{"compound": "Cr4InAlC2(11-20) surface", "space_group": "No. 187", "system": "5.7 Å slab", "method": "HSE", "remark": "doubtful", "WF [eV]": 4.13}
{"compound": "Sc3InAl4N8", "space_group": "No. 8", "method": "HSE", "calculated widest DOS gap near the Fermi level E_F [eV]": 2.369, "calculated energy gap between occupied and unoccupied states [eV]": 2.369}
{"compound": "TiNiAl2", "space_group": "P3m1", "system": "(11-20) surface, 7.0 Å film", "method": "BEEF-vdW", "WF [eV]": 3.87}
{"compound": "tetragonal spinel MnV2O4", "space_group": "No. 141", "method": "r²SCAN", "remark": "not the ground state", "lattice parameter a [angstrom]": 6.003, "lattice parameter c [angstrom]": 8.487}
{"compound": "C15 NbCr2", "space_group": "Fd-3m", "system": "Bi substituting for Cr, 1 in 16", "method": "r²SCAN", "energy of substitution [eV]": 1.45}
{"compound": "Mg15Mn", "space_group": "No. 187", "method": "rMS-RPBEl", "mean density of states in a window of roughly ±0.4 eV centred on E_F [states/eV per atom]": 0.399, "spin polarization near the Fermi level [%]": -19.10, "highest spin magnetic moment among all atomic sites [Bohr magnetons]": 4.024}
{"compound": "Fe5Co3PdNi(110) surface", "space_group": "No. 99", "system": "5.7 Å slab", "method": "HSE", "remark": "doubtful: it includes the strain energy of another functional's geometry", "surface energy per unit area [J m⁻²]": 2.09}
{"compound": "Sn4TeS7", "system": "neutral Sn vacancy (next to 6 S) in a sheet, 36-atom cell", "method": "HISS+SOC", "calculated widest DOS gap near the Fermi level E_F [eV]": 1.597, "calculated energy gap between occupied and unoccupied states [eV]": 1.597}
{"compound": "Ta4W", "system": "(100) film, about 7 Å thick ({210} on the underlying cubic axes), with Nb for the outermost Ta", "method": "GGA-PBEsol", "WF [eV]": 4.00}
{"compound": "Sc3Ni2Ga", "space_group": "P4/mmm", "method": "DFT-LDA", "mean density of states in a window of roughly ±0.2 eV centred on E_F [states/eV per atom]": 0.675}
{"compound": "RbNaPb2Sb2", "space_group": "No. 8", "method": "GGA-PBEsol", "V/N [Å^3/atom]": 35.7}
{"compound": "Y2PdAg", "space_group": "No. 225", "method": "HSE", "remark": "doubtful: it includes the strain energy of another functional's geometry", "ΔE_f [eV per atom]": -0.67}
{"compound": "Ca2Pd3AgSb4", "space_group": "No. 115", "system": "neutral Ca-on-Pd antisite defect (5-fold site), periodic cell with 30 atoms", "method": "r²SCAN", "mean density of states in a window of roughly ±0.4 eV centred on E_F [states/eV per atom]": 0.392}
{"compound": "Ta2NbP(010) surface", "space_group": "No. 63", "system": "9.6 Å slab", "method": "r²SCAN", "mean density of states in a window of roughly ±0.2 eV centred on E_F [states/eV per atom]": 0.763}
{"compound": "chalcopyrite AgGaS2", "space_group": "No. 122", "system": "substitutional Nb impurity at the Ga site, sublattice concentration 1/8", "method": "HSE", "calculated energy gap between occupied and unoccupied states [eV]": 0.923, "M_tot per cell [Bohr magnetons]": 2, "highest spin magnetic moment among all atomic sites [Bohr magnetons]": 1.254}
{"compound": "GaAlNP(110) surface", "space_group": "No. 26", "system": "12.1 Å slab", "method": "HSE", "calculated bandgap energy [eV]": 2.02}